Relaxed structures from a DFT study of the ligand transfer F* + AlCl3 → Cl* + AlFCl2, which hands Cl to a top Al atom (originally bonded to 2 O and 2 F) on fluorinated α-Al2O3(0001), with 10.2 F per nm²

They can include metastable forms and reference structures, such as a clean host or a free molecule. Learned potentials proposed many of the starting structures, and made any amorphous part.

A slab (Al57Cl3F28O70), relaxed in r2SCAN+rVV10 with the first 42 atoms held:
158
Lattice="12.5758 0 0 -6.2879 10.891 0 0 0 27.5" pbc="T T F"
F 8.126 1.446 6.001
F 3.639 3.002 6.001
F -0.848 4.56 6
F 7.23 6.113 6.001
F 2.74 7.672 6
F -1.755 9.225 6
F 6.331 10.783 6
Al 0.031 0.167 7.603
Al 8.114 1.724 7.604
Al 3.624 3.28 7.603
Al -0.867 4.836 7.604
Al 7.217 6.391 7.604
Al 2.726 7.947 7.604
Al -1.766 9.503 7.603
F 8.436 0.029 8.319
F 3.944 1.584 8.319
F -0.547 3.14 8.318
F 7.538 4.697 8.318
F 3.046 6.253 8.318
F -1.445 7.808 8.318
F 6.639 9.364 8.318
O 11.106 0.622 8.385
O 1.325 1.072 8.357
O 6.614 2.178 8.385
O 9.409 2.628 8.357
O 2.123 3.734 8.385
O 4.918 4.184 8.357
O -2.368 5.29 8.385
O 0.427 5.74 8.357
O 5.716 6.846 8.385
O -4.065 7.295 8.357
O 1.225 8.402 8.385
O 4.02 8.852 8.357
O -3.267 9.957 8.384
O -0.472 10.407 8.357
Al 5.508 1.033 9.221
Al 1.017 2.589 9.221
Al 9.102 4.145 9.221
Al 4.61 5.701 9.221
Al 0.118 7.257 9.221
Al -4.372 8.813 9.221
Al 3.712 10.369 9.221
Al 2.662 0.47 9.542
Al 10.747 2.025 9.542
Al 6.255 3.581 9.544
Al 1.764 5.137 9.543
Al -2.726 6.694 9.542
Al 5.358 8.25 9.542
Al 0.865 9.805 9.544
O 4.29 0.111 10.466
O 6.813 0.526 10.488
O 9.609 0.901 10.467
O -0.203 1.667 10.465
O 2.322 2.083 10.486
O 5.118 2.456 10.469
O 7.882 3.222 10.468
O 10.406 3.638 10.488
O 0.627 4.012 10.467
O 3.391 4.777 10.469
O 5.915 5.194 10.487
O 8.713 5.568 10.467
O -1.1 6.333 10.468
O 1.424 6.749 10.488
O 4.221 7.123 10.467
O 6.985 7.888 10.466
O -3.066 8.303 10.486
O -0.272 8.679 10.468
O 2.492 9.445 10.468
O 5.015 9.862 10.485
O -4.762 10.234 10.464
Al 0.015 0.01 11.293
Al 8.098 1.566 11.295
Al 3.607 3.12 11.297
Al -0.884 4.677 11.296
Al 7.202 6.234 11.293
Al 2.71 7.79 11.295
Al -1.784 9.346 11.297
Al 5.372 1.03 11.824
Al 0.885 2.585 11.819
Al 8.97 4.143 11.82
Al 4.478 5.697 11.82
Al -0.014 7.254 11.822
Al -4.505 8.812 11.822
Al 3.581 10.367 11.82
O 11.153 0.514 12.629
O 1.101 0.933 12.639
O 6.661 2.071 12.631
O 2.169 3.626 12.63
O 7.455 4.809 12.645
O -2.318 5.182 12.628
O 5.763 6.741 12.629
O 1.273 8.294 12.63
O 3.796 8.71 12.649
O 6.551 9.474 12.631
O -3.21 9.847 12.619
O 8.357 0.141 12.652
O 3.86 1.69 12.657
O 9.187 2.487 12.651
O -0.625 3.251 12.654
O 4.695 4.04 12.65
O 0.206 5.596 12.652
O 2.969 6.363 12.651
O 8.289 7.157 12.653
O -1.524 7.917 12.657
O -0.691 10.265 12.651
Al 2.713 0.553 13.595
Al 10.816 2.121 13.579
Al 6.322 3.685 13.577
Al 1.833 5.237 13.577
Al -2.661 6.794 13.584
Al 5.427 8.358 13.572
Al 0.933 9.906 13.58
Al 12.475 -0.001 13.888
Al 7.969 1.565 13.889
Al 3.474 3.11 13.889
Al -1.014 4.671 13.891
Al 7.066 6.238 13.885
Al 2.58 7.786 13.89
Al -1.915 9.345 13.89
O 6.864 0.424 14.737
O 2.367 1.975 14.74
O 10.455 3.53 14.738
O 5.965 5.093 14.734
O 1.473 6.642 14.733
O 5.065 9.758 14.73
F -4.816 10.335 14.722
F 9.533 1.014 14.808
O -0.422 1.515 14.761
F 5.044 2.571 14.809
O 7.662 3.08 14.764
F 0.548 4.12 14.816
O 3.171 4.629 14.76
F 8.647 5.671 14.763
O -1.32 6.186 14.766
F 4.142 7.235 14.807
O 6.757 7.762 14.76
O -3.012 8.211 14.75
F -0.344 8.793 14.805
O 2.273 9.301 14.763
O -2.213 10.859 14.763
Al 5.362 0.876 15.514
Al 0.865 2.424 15.516
Al 8.954 3.993 15.509
Al 4.46 5.54 15.511
Al -0.026 7.098 15.512
Al 3.567 10.211 15.511
Al -4.496 8.515 15.634
F 8.251 7.173 16.874
F 5.33 1.126 17.124
F 0.85 2.649 17.13
F 8.929 4.294 17.113
F 4.448 5.803 17.118
F -0.035 7.368 17.117
F 3.575 10.47 17.119
Cl -4.618 9.805 17.465
Al -4.363 7.765 18.55
Cl -2.486 7.682 19.394
Cl 6.436 7.262 19.464

A slab (Al57Cl3F28O70), relaxed in r2SCAN+rVV10 with the first 42 atoms held:
158
Lattice="12.5758 0 0 -6.2879 10.891 0 0 0 27.5" pbc="T T F"
F 8.126 1.446 6.001
F 3.639 3.002 6.001
F -0.848 4.56 6
F 7.23 6.113 6.001
F 2.74 7.672 6
F -1.755 9.225 6
F 6.331 10.783 6
Al 0.031 0.167 7.603
Al 8.114 1.724 7.604
Al 3.624 3.28 7.603
Al -0.867 4.836 7.604
Al 7.217 6.391 7.604
Al 2.726 7.947 7.604
Al -1.766 9.503 7.603
F 8.436 0.029 8.319
F 3.944 1.584 8.319
F -0.547 3.14 8.318
F 7.538 4.697 8.318
F 3.046 6.253 8.318
F -1.445 7.808 8.318
F 6.639 9.364 8.318
O 11.106 0.622 8.385
O 1.325 1.072 8.357
O 6.614 2.178 8.385
O 9.409 2.628 8.357
O 2.123 3.734 8.385
O 4.918 4.184 8.357
O -2.368 5.29 8.385
O 0.427 5.74 8.357
O 5.716 6.846 8.385
O -4.065 7.295 8.357
O 1.225 8.402 8.385
O 4.02 8.852 8.357
O -3.267 9.957 8.384
O -0.472 10.407 8.357
Al 5.508 1.033 9.221
Al 1.017 2.589 9.221
Al 9.102 4.145 9.221
Al 4.61 5.701 9.221
Al 0.118 7.257 9.221
Al -4.372 8.813 9.221
Al 3.712 10.369 9.221
Al 2.663 0.47 9.542
Al 10.746 2.025 9.544
Al 6.256 3.581 9.543
Al 1.764 5.137 9.542
Al -2.727 6.693 9.543
Al 5.358 8.249 9.543
Al 0.866 9.806 9.543
O 4.291 0.107 10.468
O 6.814 0.523 10.489
O 9.608 0.899 10.47
O -0.203 1.665 10.468
O 2.32 2.083 10.483
O 5.12 2.455 10.463
O 7.883 3.222 10.467
O 10.406 3.637 10.487
O 0.626 4.012 10.466
O 3.389 4.78 10.462
O 5.916 5.196 10.485
O 8.712 5.568 10.467
O -1.101 6.334 10.467
O 1.423 6.75 10.488
O 4.221 7.124 10.467
O 6.984 7.89 10.468
O -3.068 8.306 10.489
O -0.27 8.68 10.469
O 2.493 9.445 10.469
O 5.017 9.861 10.488
O -4.761 10.235 10.468
Al 0.015 0.01 11.295
Al 8.096 1.566 11.3
Al 3.608 3.122 11.289
Al -0.885 4.678 11.294
Al 7.201 6.232 11.296
Al 2.71 7.789 11.295
Al -1.78 9.345 11.297
Al 5.377 1.032 11.824
Al 0.885 2.587 11.818
Al 8.964 4.141 11.824
Al 4.479 5.698 11.817
Al -0.013 7.254 11.821
Al -4.503 8.81 11.82
Al 3.578 10.366 11.823
O 11.153 0.514 12.63
O 1.101 0.93 12.649
O 3.854 1.693 12.628
O 6.673 2.066 12.622
O 2.169 3.625 12.626
O 4.693 4.047 12.633
O -2.322 5.181 12.626
O 0.204 5.596 12.648
O 2.969 6.364 12.649
O 5.763 6.739 12.63
O 8.288 7.154 12.649
O 1.273 8.295 12.63
O -3.217 9.853 12.635
O 8.357 0.138 12.662
O 9.189 2.485 12.654
O -0.626 3.25 12.651
O 7.452 4.802 12.655
O -1.526 7.921 12.65
O 3.798 8.709 12.652
O 6.562 9.475 12.651
O -0.693 10.268 12.662
Al 2.732 0.578 13.574
Al 10.813 2.125 13.58
Al 6.305 3.667 13.593
Al 1.835 5.233 13.572
Al -2.663 6.795 13.578
Al 5.427 8.349 13.578
Al 0.934 9.906 13.589
Al 12.46 0.007 13.888
Al 7.967 1.567 13.897
Al 3.49 3.113 13.88
Al -1.016 4.671 13.886
Al 7.067 6.224 13.889
Al 2.58 7.783 13.889
Al -1.913 9.349 13.894
O 2.374 1.979 14.731
F 5.064 2.56 14.692
O 10.455 3.531 14.736
O 5.959 5.089 14.737
O 1.475 6.638 14.728
O -3.017 8.205 14.737
O 5.065 9.755 14.733
O 6.864 0.432 14.758
F 9.534 1.008 14.817
O -0.421 1.521 14.763
O 7.668 3.082 14.772
F 0.549 4.123 14.808
O 3.171 4.627 14.755
F 8.639 5.687 14.793
O -1.324 6.186 14.756
F 4.142 7.232 14.815
O 6.766 7.743 14.764
F -0.341 8.772 14.796
O 2.271 9.297 14.767
F -4.837 10.35 14.801
O -2.217 10.875 14.772
Al 0.873 2.43 15.511
Al 8.958 3.994 15.518
Al 4.457 5.533 15.514
Al -0.025 7.076 15.509
Al -4.52 8.657 15.513
Al 3.566 10.203 15.518
Al 5.382 0.77 15.633
F 5.339 1.967 16.96
F 0.883 2.678 17.121
F 8.955 4.335 17.11
F 4.443 5.754 17.129
F -0.025 7.258 17.128
F -4.518 8.96 17.114
F 3.564 10.426 17.13
Cl -0.726 10.202 17.443
Al 5.83 1.243 18.551
Cl 7.841 1.685 18.749
Cl 4.375 1.579 19.97

A slab (Al57Cl3F28O70), relaxed in r2SCAN+rVV10 with the first 42 atoms held:
158
Lattice="12.5758 0 0 -6.2879 10.891 0 0 0 27.5" pbc="T T F"
F 8.126 1.446 6.001
F 3.639 3.002 6.001
F -0.848 4.56 6
F 7.23 6.113 6.001
F 2.74 7.672 6
F -1.755 9.225 6
F 6.331 10.783 6
Al 0.031 0.167 7.603
Al 8.114 1.724 7.604
Al 3.624 3.28 7.603
Al -0.867 4.836 7.604
Al 7.217 6.391 7.604
Al 2.726 7.947 7.604
Al -1.766 9.503 7.603
F 8.436 0.029 8.319
F 3.944 1.584 8.319
F -0.547 3.14 8.318
F 7.538 4.697 8.318
F 3.046 6.253 8.318
F -1.445 7.808 8.318
F 6.639 9.364 8.318
O 11.106 0.622 8.385
O 1.325 1.072 8.357
O 6.614 2.178 8.385
O 9.409 2.628 8.357
O 2.123 3.734 8.385
O 4.918 4.184 8.357
O -2.368 5.29 8.385
O 0.427 5.74 8.357
O 5.716 6.846 8.385
O -4.065 7.295 8.357
O 1.225 8.402 8.385
O 4.02 8.852 8.357
O -3.267 9.957 8.384
O -0.472 10.407 8.357
Al 5.508 1.033 9.221
Al 1.017 2.589 9.221
Al 9.102 4.145 9.221
Al 4.61 5.701 9.221
Al 0.118 7.257 9.221
Al -4.372 8.813 9.221
Al 3.712 10.369 9.221
Al 2.663 0.47 9.543
Al 10.75 2.028 9.539
Al 6.255 3.584 9.543
Al 1.761 5.136 9.546
Al -2.727 6.693 9.544
Al 5.358 8.248 9.541
Al 0.865 9.803 9.541
O 4.289 0.111 10.472
O 6.812 0.527 10.486
O 9.615 0.9 10.46
O -0.201 1.665 10.469
O 2.325 2.08 10.492
O 5.116 2.456 10.47
O 7.882 3.221 10.462
O 10.409 3.636 10.488
O 0.626 4.009 10.473
O 3.391 4.775 10.473
O 5.912 5.195 10.488
O 8.714 5.568 10.465
O -1.101 6.332 10.471
O 1.423 6.746 10.485
O 4.219 7.123 10.465
O 6.981 7.895 10.46
O -3.066 8.31 10.484
O -0.272 8.679 10.47
O 2.491 9.445 10.463
O 5.016 9.861 10.487
O -4.761 10.238 10.47
Al 0.015 0.01 11.296
Al 8.106 1.566 11.276
Al 3.606 3.122 11.3
Al -0.888 4.677 11.313
Al 7.203 6.242 11.297
Al 2.707 7.786 11.288
Al -1.783 9.34 11.298
Al 5.377 1.032 11.817
Al 0.881 2.586 11.823
Al 8.971 4.148 11.823
Al 4.482 5.698 11.823
Al -0.028 7.244 11.828
Al -4.505 8.814 11.819
Al 3.585 10.362 11.812
O 8.357 0.142 12.628
O 11.156 0.51 12.627
O 6.655 2.081 12.628
O 9.188 2.485 12.639
O 2.172 3.619 12.636
O 7.452 4.819 12.623
O -2.314 5.168 12.633
O 2.965 6.357 12.649
O 5.764 6.74 12.63
O 8.283 7.175 12.627
O 1.27 8.288 12.62
O 3.794 8.709 12.642
O -3.216 9.857 12.637
O 1.104 0.93 12.652
O 3.876 1.69 12.676
O -0.628 3.243 12.668
O 4.698 4.033 12.665
O 0.204 5.59 12.654
O -1.536 7.91 12.662
O 6.557 9.476 12.652
O -0.693 10.267 12.654
Al 0.944 9.902 13.549
Al 2.721 0.565 13.584
Al 10.815 2.113 13.583
Al 6.349 3.714 13.563
Al 1.822 5.235 13.579
Al -2.697 6.767 13.625
Al 5.421 8.343 13.579
Al 7.98 1.587 13.853
Al 3.476 3.116 13.898
Al -1.049 4.657 13.923
Al 7.093 6.237 13.9
Al 2.576 7.78 13.879
Al -1.912 9.324 13.889
Al 6.173 10.887 13.89
O 6.894 0.429 14.702
O 2.371 1.969 14.744
O 7.66 3.1 14.741
O 5.954 5.098 14.73
F 8.651 5.753 14.684
O 1.475 6.643 14.735
O -3.018 8.214 14.75
O 2.266 9.298 14.745
O 5.059 9.754 14.74
F 9.541 0.998 14.76
O -0.419 1.504 14.77
O 10.444 3.484 14.771
F 0.544 4.114 14.82
O 3.17 4.629 14.768
O -1.309 6.187 14.77
F 4.148 7.25 14.772
O 6.757 7.755 14.767
F -0.342 8.8 14.802
F -4.831 10.347 14.799
O -2.21 10.846 14.791
F 5.018 2.534 14.921
Al 5.399 0.851 15.452
Al 0.864 2.423 15.514
Al 4.456 5.56 15.507
Al -0.026 7.099 15.516
Al -4.521 8.641 15.527
Al 3.551 10.207 15.498
Al 8.986 3.746 15.741
F 8.682 2.331 16.944
F 9.167 4.835 16.963
F 0.869 2.666 17.127
F 4.326 5.958 17.084
F -0.021 7.421 17.115
F -4.53 8.973 17.123
F 3.439 10.513 17.099
Cl 5.796 0.734 17.582
Cl 6.357 4.007 18.111
Al 7.501 2.272 18.235
Cl 8.255 1.422 19.947

A slab (Al57Cl3F28O70), relaxed in r2SCAN+rVV10 with the first 42 atoms held:
158
Lattice="12.5758 0 0 -6.2879 10.891 0 0 0 27.5" pbc="T T F"
F 8.126 1.446 6.001
F 3.639 3.002 6.001
F -0.848 4.56 6
F 7.23 6.113 6.001
F 2.74 7.672 6
F -1.755 9.225 6
F 6.331 10.783 6
Al 0.031 0.167 7.603
Al 8.114 1.724 7.604
Al 3.624 3.28 7.603
Al -0.867 4.836 7.604
Al 7.217 6.391 7.604
Al 2.726 7.947 7.604
Al -1.766 9.503 7.603
F 8.436 0.029 8.319
F 3.944 1.584 8.319
F -0.547 3.14 8.318
F 7.538 4.697 8.318
F 3.046 6.253 8.318
F -1.445 7.808 8.318
F 6.639 9.364 8.318
O 11.106 0.622 8.385
O 1.325 1.072 8.357
O 6.614 2.178 8.385
O 9.409 2.628 8.357
O 2.123 3.734 8.385
O 4.918 4.184 8.357
O -2.368 5.29 8.385
O 0.427 5.74 8.357
O 5.716 6.846 8.385
O -4.065 7.295 8.357
O 1.225 8.402 8.385
O 4.02 8.852 8.357
O -3.267 9.957 8.384
O -0.472 10.407 8.357
Al 5.508 1.033 9.221
Al 1.017 2.589 9.221
Al 9.102 4.145 9.221
Al 4.61 5.701 9.221
Al 0.118 7.257 9.221
Al -4.372 8.813 9.221
Al 3.712 10.369 9.221
Al 2.662 0.47 9.543
Al 10.747 2.026 9.543
Al 6.256 3.581 9.543
Al 1.764 5.137 9.543
Al -2.727 6.693 9.543
Al 5.358 8.249 9.543
Al 0.866 9.805 9.542
O 4.288 0.11 10.467
O 6.812 0.527 10.484
O 9.611 0.9 10.464
O -0.201 1.667 10.466
O 2.322 2.082 10.487
O 5.118 2.457 10.466
O 7.882 3.223 10.465
O 10.407 3.639 10.487
O 0.627 4.012 10.468
O 3.391 4.778 10.468
O 5.915 5.194 10.488
O 8.712 5.568 10.468
O -1.101 6.332 10.469
O 1.423 6.75 10.488
O 4.221 7.124 10.468
O 6.985 7.889 10.469
O -3.068 8.305 10.488
O -0.271 8.679 10.466
O 2.494 9.444 10.466
O 5.018 9.859 10.487
O -4.763 10.235 10.467
Al 0.013 0.011 11.295
Al 8.099 1.566 11.294
Al 3.607 3.122 11.295
Al -0.884 4.676 11.298
Al 7.201 6.233 11.297
Al 2.71 7.789 11.294
Al -1.782 9.346 11.294
Al 5.377 1.032 11.82
Al 0.881 2.587 11.823
Al 8.969 4.141 11.82
Al 4.478 5.699 11.821
Al -0.014 7.252 11.82
Al -4.505 8.809 11.821
Al 3.58 10.367 11.822
O 8.349 0.139 12.633
O 11.162 0.514 12.619
O 3.865 1.697 12.65
O 6.663 2.07 12.627
O 9.186 2.488 12.642
O 2.169 3.628 12.631
O -2.322 5.181 12.632
O 2.964 6.365 12.649
O 5.765 6.739 12.629
O 1.271 8.296 12.627
O -3.219 9.85 12.629
O -0.696 10.265 12.646
O 1.106 0.93 12.65
O -0.63 3.247 12.658
O 4.695 4.043 12.65
O 7.459 4.806 12.653
O 0.204 5.596 12.652
O 8.29 7.152 12.652
O -1.524 7.918 12.652
O 3.797 8.713 12.655
O 6.561 9.474 12.655
Al 2.731 0.572 13.579
Al 10.8 2.112 13.593
Al 6.324 3.676 13.58
Al 1.83 5.239 13.579
Al -2.659 6.793 13.58
Al 5.424 8.351 13.584
Al 0.931 9.913 13.568
Al 12.462 0.013 13.886
Al 7.98 1.555 13.888
Al 3.479 3.12 13.889
Al -1.017 4.667 13.893
Al 7.07 6.228 13.891
Al 2.574 7.791 13.887
Al -1.913 9.342 13.889
O 6.857 0.423 14.727
F 9.553 0.992 14.735
O 2.372 1.979 14.735
O 10.45 3.53 14.741
O 5.962 5.086 14.736
O 1.471 6.648 14.734
O -3.02 8.2 14.734
O 5.073 9.772 14.743
O -0.418 1.523 14.766
F 5.044 2.565 14.8
O 7.663 3.071 14.76
F 0.551 4.125 14.812
O 3.171 4.636 14.763
F 8.633 5.677 14.814
O -1.32 6.187 14.765
F 4.149 7.232 14.782
O 6.763 7.744 14.765
F -0.351 8.792 14.804
O 2.259 9.315 14.757
F -4.835 10.349 14.806
O -2.215 10.86 14.759
Al 5.365 0.867 15.531
Al 0.873 2.429 15.517
Al 8.949 3.979 15.518
Al 4.462 5.547 15.514
Al -0.03 7.101 15.514
Al -4.52 8.654 15.514
Al 3.579 10.098 15.593
F 3.776 8.851 16.936
F 9.713 0.23 17.047
F 0.849 2.676 17.127
F 8.927 4.215 17.13
F 4.449 5.814 17.121
F -0.03 7.385 17.118
F -4.534 8.915 17.121
Cl 5.377 1.15 17.573
Al 3.678 9.892 18.382
Cl 5.553 10.207 19.174
Cl 1.906 9.607 19.391

A slab (Al57Cl3F28O70), relaxed in r2SCAN+rVV10 with the first 42 atoms held:
158
Lattice="12.5758 0 0 -6.2879 10.891 0 0 0 27.5" pbc="T T F"
F 8.126 1.446 6.001
F 3.639 3.002 6.001
F -0.848 4.56 6
F 7.23 6.113 6.001
F 2.74 7.672 6
F -1.755 9.225 6
F 6.331 10.783 6
Al 0.031 0.167 7.603
Al 8.114 1.724 7.604
Al 3.624 3.28 7.603
Al -0.867 4.836 7.604
Al 7.217 6.391 7.604
Al 2.726 7.947 7.604
Al -1.766 9.503 7.603
F 8.436 0.029 8.319
F 3.944 1.584 8.319
F -0.547 3.14 8.318
F 7.538 4.697 8.318
F 3.046 6.253 8.318
F -1.445 7.808 8.318
F 6.639 9.364 8.318
O 11.106 0.622 8.385
O 1.325 1.072 8.357
O 6.614 2.178 8.385
O 9.409 2.628 8.357
O 2.123 3.734 8.385
O 4.918 4.184 8.357
O -2.368 5.29 8.385
O 0.427 5.74 8.357
O 5.716 6.846 8.385
O -4.065 7.295 8.357
O 1.225 8.402 8.385
O 4.02 8.852 8.357
O -3.267 9.957 8.384
O -0.472 10.407 8.357
Al 5.508 1.033 9.221
Al 1.017 2.589 9.221
Al 9.102 4.145 9.221
Al 4.61 5.701 9.221
Al 0.118 7.257 9.221
Al -4.372 8.813 9.221
Al 3.712 10.369 9.221
Al 2.663 0.473 9.542
Al 10.749 2.028 9.542
Al 6.253 3.581 9.545
Al 1.763 5.136 9.545
Al -2.725 6.692 9.54
Al 5.355 8.247 9.544
Al 0.868 9.806 9.54
O 4.287 0.109 10.469
O 6.814 0.527 10.486
O 9.613 0.9 10.465
O -0.202 1.663 10.466
O 2.323 2.078 10.49
O 5.115 2.455 10.471
O 7.882 3.223 10.466
O 10.407 3.64 10.484
O 0.629 4.009 10.466
O 3.39 4.779 10.47
O 5.914 5.193 10.489
O 8.712 5.571 10.469
O -1.104 6.338 10.459
O 1.427 6.753 10.48
O 4.222 7.123 10.473
O 6.984 7.887 10.472
O -3.071 8.305 10.489
O -0.27 8.682 10.463
O 2.495 9.445 10.467
O 5.019 9.861 10.489
O -4.762 10.233 10.47
Al 0.016 0.013 11.288
Al 8.102 1.568 11.29
Al 3.601 3.125 11.31
Al -0.88 4.682 11.3
Al 7.199 6.228 11.294
Al 2.707 7.785 11.297
Al -1.779 9.344 11.286
Al 5.376 1.035 11.818
Al 0.884 2.588 11.832
Al 8.976 4.139 11.821
Al 4.465 5.694 11.832
Al -0.009 7.253 11.812
Al -4.506 8.808 11.815
Al 3.578 10.366 11.815
O 8.358 0.141 12.642
O 11.152 0.514 12.631
O 6.663 2.073 12.624
O 9.19 2.487 12.647
O -0.633 3.244 12.639
O 2.182 3.613 12.631
O -2.317 5.176 12.629
O 0.2 5.616 12.618
O 5.764 6.738 12.641
O -1.523 7.922 12.642
O 1.274 8.298 12.621
O 3.799 8.71 12.65
O -3.22 9.843 12.637
O -0.693 10.267 12.644
O 1.102 0.922 12.653
O 3.866 1.691 12.663
O 4.695 4.04 12.655
O 7.459 4.807 12.65
O 2.956 6.356 12.665
O 8.29 7.159 12.666
O 6.555 9.462 12.661
Al 2.738 0.572 13.572
Al 10.829 2.135 13.598
Al 6.314 3.678 13.577
Al 1.793 5.216 13.628
Al -2.64 6.775 13.562
Al 5.405 8.342 13.581
Al 0.94 9.905 13.57
Al 12.441 0.009 13.872
Al 7.974 1.569 13.877
Al 3.446 3.11 13.92
Al -0.978 4.664 13.904
Al 7.074 6.216 13.887
Al 2.574 7.779 13.886
Al -1.885 9.341 13.874
O 6.866 0.423 14.72
O 10.46 3.534 14.738
F 0.586 4.222 14.674
O 5.971 5.085 14.738
O -2.985 8.19 14.744
O 2.279 9.305 14.747
F 9.546 1.025 14.771
O -0.41 1.5 14.791
O 2.37 1.94 14.778
F 5.045 2.561 14.796
O 7.666 3.079 14.76
O 3.185 4.635 14.778
F 8.639 5.685 14.804
O -1.322 6.193 14.752
O 1.475 6.668 14.753
F 4.157 7.241 14.801
O 6.765 7.73 14.796
F -0.336 8.794 14.791
O 5.069 9.751 14.755
F -4.827 10.308 14.765
O -2.211 10.841 14.77
Al -4.496 8.657 15.401
Al 5.374 0.869 15.519
Al 8.962 3.984 15.512
Al 4.472 5.54 15.519
Al -0.034 7.087 15.522
Al 3.55 10.228 15.501
Al 0.919 2.119 15.785
F 1.088 0.689 16.938
F 0.746 3.236 16.977
F 8.932 4.29 17.114
F 4.515 5.842 17.121
F -0.129 7.413 17.116
F -4.407 9.112 17.057
F 3.401 10.613 17.077
Cl 5.371 1.186 17.556
Al -5.062 10.38 18.214
Cl 5.683 9.571 18.713
Cl -3.607 10.886 19.574
